Computed values

low-density amorphous InGaZnO4 (5.24 g/cm³), Ga atom (bonded to 4 O at 1.83 to 1.91 Å) (the higher in coupling of 2 such), defect-free, quenched sample 7 | r²SCAN with semicore states (remark: such values missed their lab check; a learned potential made the glass) | ⁷¹Ga NMR quadrupolar coupling parameter C_Q 11.4 MHz